DFT results

Task: estimate the rev-vdW-DF2 result for Si2Cl6/NiSi2(111) (Si termination, CO precoverage 5.2 nm⁻²) (periodic surface cell of 1.15 square nanometres) (remark: this method missed its lab check on clean surfaces).
Answer: adsorption energy E_ads (negative = bound) -0.61 eV and E_ads − E_ads(clean surface), positive if weaker -0.12 eV

Task: estimate the HSE06-D3//r2SCAN+rVV10 result for MoF6 on wurtzite ZnO(0001) hydroxylated with 5.6 bridging OH per square nanometre (molecularly adsorbed at 0.92 per nm²) (remark: not checked against measurements; partly dissociated, with a bond stretched by over 18%; the slab has an unscreened polarization field; a bond of the surface opens).
Answer: adsorption energy (negative if bound) -3.25 eV

Task: estimate the rev-vdW-DF2 result for O3 adsorbed on CH2CHCH2-precovered Ir(211) with 1.8 CH2CHCH2 per nm² (periodic surface cell of 1.09 square nanometres) (remark: this method missed its lab check on clean surfaces; a stray imaginary mode, so a lower structure may lie near; an adsorbed state may be short-lived; it may split as it lands).
Answer: adsorption energy E_ads (negative = bound) -3.61 eV

Task: estimate the rev-vdW-DF2 result for CO2 adsorbed on the bare (100) facet of Cu (molecularly adsorbed at 0.99 per nm²) (remark: the same calculation in r2SCAN+rVV10 missed its lab check).
Answer: adsorption energy (negative if bound) -0.14 eV

Q: What does r2SCAN+rVV10 give for InMe3 adsorbed on chlorinated α-Al2O3(0001), with 5.1 terminal Cl and 5.1 bridging OH per nm² (molecularly adsorbed at 0.73 per nm²) (remark: not checked against measurements; at best metastable, as a reacted form is lower in r2SCAN+rVV10)?
A: The adsorption energy (negative if bound) is -0.53 eV.

Q: What does optB88-vdW//rev-vdW-DF2 give for adsorbed CH3 on RhAl(110) (mixed Al/Rh termination, Cl precoverage 5.9 nm⁻²) (periodic surface cell of 1.01 square nanometres) (remark: the same calculation in rev-vdW-DF2 missed its lab check on clean surfaces)?
A: The adsorption energy E_ads (negative = bound) is -1.53 eV and the E_ads − E_ads(clean surface), positive if weaker is 0.30 eV.

Task: estimate the r2SCAN+rVV10//rev-vdW-DF2 result for Co(acac)2 adsorbed on Co/Si-terminated CoSi(100) precovered with 3.8 I per nm² (1.56 nm² cell, acac: acetylacetonate) (remark: the same calculation in rev-vdW-DF2 missed its lab check on clean surfaces; the energy of spin polarization is rev-vdW-DF2's; a pose with a barely broken bond is lower; an adsorbed state may be short-lived; the search may have missed a lower arrangement of the layer; the slab's lower magnetic state isn't used; may be bound too weakly, as this method favours another spin).
Answer: adsorption energy E_ads (negative = bound) -2.02 eV and E_ads − E_ads(clean surface), positive if weaker 0.79 eV

Q: What does r2SCAN+rVV10//rev-vdW-DF2 give for WO2 adsorbed on Si-terminated tetragonal WSi2(112) precovered with 16.9 Si per nm² (1.24 nm² cell) (remark: the same calculation in rev-vdW-DF2 missed its lab check on clean surfaces; the surface itself rearranges; an adsorbed state may be short-lived; the layer has a lower arrangement that the search missed)?
A: The adsorption energy E_ads (negative = bound) is -5.50 eV.